## SrRu2GeAs (I4mm)
PBEsol results
bulk modulus: 98 GPa